| crystal | symmetry | case | method | remark | result |
|---|---|---|---|---|---|
| amorphous In-Ga-Zn-O (In:Ga:Zn = 1:2:1) | - | O atom (bonded to 1 In and 2 Ga; 3.63 Å from the defect) at an O vacancy holding one H (charge -1; as H on metal; the missing O was bonded to 1 In, 1 Ga and 1 Zn; nearest metals Zn at 1.7 Å, Ga at 1.9 Å, In at 2.6 Å, Ga at 3.0 Å and Ga at 3.4 Å) | r2SCAN | such values missed their lab check; a learned potential made the glass; it may ionize in a larger cell; metals trap two of the electrons, and in HSE06 such forms are almost never as stable as charge +1 | ¹⁷O quadrupolar coupling constant C_Q 5.27 MHz; η_Q 0.62 |
| Sn on the Si site at the (011) twin boundary in MnP-type NiSi | - | 1 solute atom per 0.66 nm² | r2SCAN | not checked against measurements | effect of solute on work of separation, per solute atom, Rice-Wang (positive = cohesion-enhancing, negative = embrittling), ground-state solute site on either fracture surface -1.55 eV; areal change in separation energy caused by the solute, for the most favorable site on either fracture surface -0.37 J/m2; E_seg^FS (substitutional in bulk NiSi → lowest-energy site on either fracture surface, negative = bound) -1.69 eV |
| non-crystalline In-Zn oxide of metal composition In:Zn = 1:1 | - | O atom (bonded to 4 In at 2.11 to 2.27 Å) (the higher in coupling of 2 such), defect-free, melt-quenched sample 6 | LAK on r2SCAN geometries | such values missed their lab check; a learned potential made the glass | ¹⁷O quadrupolar coupling constant C_Q 1.84 MHz |
| aqueous conversion of [Zr(C3H4O3)(H2O)6]²⁺ (square antiprismatic, singlet, ligand bound by 1 alcohol O and 1 carboxyl O) to [Zr(C3H5O3)(OH)(H2O)4]²⁺ (pentagonal bipyramidal, singlet, ligand bound by 1 alcohol OH and 1 carboxyl O, protonated at coordinated alcohol O) | - | balanced by liquid water; ligand, in any protonation state: L-lactate | r2SCAN-D4/SMD//B3LYP-D4 with no outer waters | not checked against measurements | standard free energy change ΔG° at 25 °C 3.3 kJ/mol |
| non-crystalline Ga-Zn oxide of metal composition Ga:Zn = 2:1 | - | O atom (bonded to 2 Ga and 1 Zn; 3.05 Å from the defect) at an O vacancy (charge 0; the missing O was bonded to 3 Ga; nearest metals Ga at 1.4 Å, Ga at 1.6 Å, Ga at 2.0 Å, Zn at 3.4 Å and Ga at 3.5 Å) | r2SCAN | not checked against measurements; a learned potential made the glass; with the core hole its sign may differ | initial-state O 1s core-level shift (CLS) from the mean O binding energy in the defect-free film -0.16 eV; initial-state oxygen 1s core-electron binding energy minus that of the same atom without the defect 0.05 eV |
| 4H-SiC | P63mc | Al on Si's site next to B on Si's site, in its lowest form at each charge | HSE06 | not checked against measurements | formation energy change ΔE_form of the defect in charge state 0 for a -1.5% hydrostatic change in cell volume -6 meV; formation energy change ΔE_form of the defect in charge state 0 for a +1.5% hydrostatic change in cell volume -3 meV; strain-induced shift in formation energy under +2% in-plane biaxial strain on (001), charge state q = 0 -74 meV; E_form(ε = -1%) − E_form(ε = 0), uniaxial σ ∥ [100], q = 0, lowest-energy orientation -20 meV; E_form(ε = +1%) − E_form(ε = 0), uniaxial σ ∥ [100], q = 0, lowest-energy orientation -4 meV |
| diamond cubic Si | Fd-3m, cubic | Pt_Si-Te_Si pair, charge +1, spin 1/2, about Cs symmetry, nucleus: Pt with 3 Si at 2.32 to 2.33 Å and 1 Te at 2.59 Å, part of the defect and with the most spin | HSE06 | transition-metal guests' couplings missed their lab check; much of the isotropic part may be the PAW potential's error; the orbital term is left out, and may be large | isotropic ¹⁹⁵Pt hyperfine coupling constant A_iso -271 MHz |
| NiAl | Pm-3m, cubic | vacancy-mediated migration of Re, replacing nickel, with a nickel-site vacancy as its partner | optB86b-vdW on r2SCAN geometries | not checked against measurements | solute–vacancy binding energy (positive = attractive) 0.07 eV |
| amorphous In-Ga-Zn oxide (In:Ga:Zn = 1:3:6) | - | O atom (neighbours Ga at 1.84 Å (which has 4 O), Zn at 1.96 Å (3 O), Zn at 2.09 Å (5 O), Zn at 2.23 Å (4 O); 2.83 Å from the defect) at an O vacancy holding one H (charge +1; as H on metal; the missing O was bonded to 1 Ga and 3 Zn; nearest metals Ga at 1.8 Å, Zn at 2.0 Å, Zn at 2.3 Å, Zn at 2.8 Å and Ga at 3.4 Å) | LAK on r2SCAN geometries | such values missed their lab check; a learned potential made the glass | ¹⁷O quadrupolar coupling constant C_Q -3.43 MHz; η_Q 0.57 |
| monoclinic HfO2 | - | Lu_Hf-Y_Hf pair, most stable geometry for each charge state | HSE06 | the pair may not be bound; not checked against measurements | algebraically smallest eigenvalue of P_ij, the elastic dipole tensor, in the -2 charge state with E_F at the valence-band edge (positive if the crystal expands) 12.4 eV; middle of the three eigenvalues of the elastic dipole P, charge state q = -2, Fermi level pinned at the VBM, P > 0 for expansion 16.8 eV; largest principal value of the elastic dipole tensor in charge state -2 with the Fermi level at the VBM (positive for lattice expansion) 23.2 eV |
| SnSSe/HfSe2 heterobilayer (SnSSe on top, ordered S-Sn-Se from the bottom) at the midpoint between the AbC AbC and AbC BcA stackings | - | site order bottom to top, uppercase = anion, coherently strained layers | optB86b-vdW | not checked against measurements | change in electrostatic potential from the bottom vacuum to the top vacuum 239.7 mV |
| hydroxylated rutile SnO2(110), with 4.7 terminal OH and 4.7 bridging OH per nm² | - | reaction O-H* + InMe2(dmp) → O-InMe(dmp)* + CH4 (first ligand exchange; dmp = 3-dimethylaminopropyl), 1.29 nm² cell | r2SCAN+rVV10 | this method missed its lab check on barriers; a barrierless path may exist; a higher saddle may lie on the way; other bonds change too; sensitive to the slab's thickness | activation barrier relative to the adsorbed state 0.28 eV; E_TS relative to separated reactants -0.41 eV; reverse barrier from the adsorbed products 1.72 eV; overall activation energy, largest rise from any state to a later one, with desorption included 0.28 eV |
| AlCl3 adsorbed on Al-terminated RuAl(100) precovered with 1.9 dmbd per nm² | - | 1.61 nm² cell, dmbd: 2,3-dimethylbutadiene | rev-vdW-DF2 | this method missed its lab check on clean surfaces | adsorption energy E_ads (negative = bound) -2.50 eV |
| gaseous Ru(thd)3 | - | from the crystal with space group C2/c, 4 formula units per primitive cell, hypothetical packing copied from the Sc analogue, an ordered model of a disordered crystal | r2SCAN on geometries relaxed in each spin | - | energy of the S = 3/2 state relative to the S = 1/2 state 162 kJ/mol |
| amorphous Ga-Zn oxide (Ga:Zn = 1:2) | - | Zn atom (neighbours O at 1.99, 2.02 and 2.04 Å; H at 1.58 Å; nearest metal Zn at 2.80 Å; 1.58 Å from the defect) at interstitial H (charge -1; as H on metal; nearest metals Zn at 1.6 Å, Zn at 1.8 Å, Ga at 3.2 Å, Ga at 3.4 Å and Zn at 3.5 Å) | HSE06 ΔSCF on r2SCAN geometries | not checked against measurements; a learned potential made the glass; usually not the lowest form at this charge; includes a lasting rearrangement of the glass; without the cell's charged background, about 0.2 eV higher per unit of positive charge | ΔBE(Zn 2p) relative to the Zn mean in the defect-free film -0.09 eV |
| Si-H bond cleavage of cluster SiH2(CH3)-H (H-rich SiC or SiCO model) by HF2⁻(aq) | - | microsolvated by 3 extra waters, 1 mol/L etchant, associative route | PBE0-D3(BJ)/SMD//B3LYP-D4 | this method missed its lab check; in ωB97M-V/SMD it lies below a neighboring minimum, so is no barrier from that side | free energy of the Si–H cleavage/H-transfer transition state TS2 at 25 °C relative to the reactants at infinite separation 73.0 kJ/mol |